Formula, Space group, System, Method, Computed minimum vertical band gap [eV]
monoclinic LaYTa2O8, #5, under biaxial strain of +0.75% in the (001) plane, PBEsol, 4.202